[r2SCAN+rVV10] CaThIr [P21/m]: mass per unit volume = 8.74 g/cm³, E_coh = 6.01 eV atom⁻¹, total DOS at the Fermi energy = 0.756 per eV per atom
[r2SCAN+rVV10] PbLa2I2 [P-3m1, trigonal]: mass per unit volume = 6.05 g/cm³, formation energy with respect to competing phases = -21 meV atom⁻¹, E_coh = 4.27 eV atom⁻¹
[r2SCAN+rVV10] Zr3S4 [I4/mmm, tetragonal]: mass per unit volume = 4.93 g/cm³, formation energy with respect to competing phases = 73 meV atom⁻¹, E_coh = 6.14 eV atom⁻¹, total DOS at the Fermi energy = 0.33 per eV per atom
[r2SCAN] ScTaN2 [P6_3/mmc, hexagonal]: mass per unit volume = 9.83 g/cm³, formation energy with respect to competing phases = -77 meV atom⁻¹, E_coh = 7.26 eV atom⁻¹, total DOS at the Fermi energy = 0.01 per eV per atom
[r2SCAN] BaIr2 [Fd-3m, cubic]: mass per unit volume = 14.19 g/cm³, E_coh = 5.55 eV atom⁻¹, total DOS at the Fermi energy = 0.69 per eV per atom
[r2SCAN+rVV10] MnICl [P3m1, trigonal]: mass per unit volume = 4.32 g/cm³, formation energy with respect to competing phases = 51 meV atom⁻¹, E_coh = 3.26 eV atom⁻¹
[r2SCAN] MgGa2O4 [R3m]: mass per unit volume = 5.28 g/cm³, formation energy with respect to competing phases = 33 meV atom⁻¹, E_coh = 5.04 eV atom⁻¹ [measured: MgGa2O4 (spinel, Fd-3m): density = 5.298 g/cm³ (X-ray density)]
[r2SCAN] aluminium antimonate [I4_1md, tetragonal]: mass per unit volume = 5.76 g/cm³, formation energy with respect to competing phases = -110 meV atom⁻¹, E_coh = 5.23 eV atom⁻¹
[r2SCAN] Tl2CaO4 [Cmcm]: mass per unit volume = 8.78 g/cm³, formation energy with respect to competing phases = -1 meV atom⁻¹, E_coh = 4.01 eV atom⁻¹
[r2SCAN] CrB-type calcium monosilicide [Cmcm, orthorhombic]: mass per unit volume = 2.39 g/cm³, E_coh = 3.98 eV atom⁻¹, total DOS at the Fermi energy = 0.368 per eV per atom [measured: density = 2.386 g/cm³ (X-ray)]
[r2SCAN] Ba2ZnSb2 [Ibam]: mass per unit volume = 5.36 g/cm³, formation energy with respect to competing phases = -64 meV atom⁻¹, E_coh = 3.21 eV atom⁻¹
[r2SCAN] BaAl3 [I-4m2, tetragonal]: mass per unit volume = 3.47 g/cm³, formation energy with respect to competing phases = 37 meV atom⁻¹, E_coh = 3.46 eV atom⁻¹, total DOS at the Fermi energy = 0.41 per eV per atom
[r2SCAN+D4] germanium(IV) sulfate [P-3, trigonal]: mass per unit volume = 3.44 g/cm³, formation energy with respect to competing phases = -77 meV atom⁻¹ [measured: Ge(SO4)2 (phase not stated): density = 3.92 g/cm³]
[r2SCAN+rVV10] CdZnSeS [R3m, rhombohedral]: mass per unit volume = 5.06 g/cm³, formation energy with respect to competing phases = 38 meV atom⁻¹, E_coh = 3.01 eV atom⁻¹
[PBE] rock-salt lanthanum monotelluride: mass per unit volume = 6.49 g/cm³, formation energy with respect to competing phases = -169 meV atom⁻¹, E_coh = 4.92 eV atom⁻¹, total DOS at the Fermi energy = 0.77 per eV per atom [measured: density = 6.68 g/cm³ (cubic, theoretical density)]
[r2SCAN+rVV10] NaCl-type thorium nitride: mass per unit volume = 11.93 g/cm³, formation energy with respect to competing phases = -105 meV atom⁻¹, E_coh = 7.37 eV atom⁻¹, total DOS at the Fermi energy = 0.50 per eV per atom [measured: density = 11.9 g/cm³, cohesive energy = 1426 kJ/mol, or 7.39 eV per atom (heats of formation)]